According to r2SCAN meta-GGA, HfO$_{5}$W (Pmn2$_{1}$, no. 31) ([001] axis strained uniaxially by -1%) has a volume of 14 Å³/atom.